Simulation summary

## D019 WCo3 [P63/mmc], -3% biaxial strain in the (0001) plane, other dimensions held
r2SCAN+rVV10 results
DOS near EF (about ±0.2 eV): 0.596 states/eV per atom
spin polarization around the Fermi energy: 16.35 %
largest on-site spin moment: 0.606 μ_B
E(ε) − E(0): 51.69 meV per atom
⟨σ∥⟩ (tension positive): -26.64 GPa

## TiTaNi2Al4 [Pmm2], -3% uniaxial strain along [001]
LDA results
DOS near EF (about ±0.2 eV): 0.829 states/eV per atom

## Ti2RhSi2 [P4/mbm]
WC results
calculated band gap Eg: 0.00 eV

## SrZn3Al4 [P4/mmm]
r2SCAN results
formation energy per atom: -0.21 eV/atom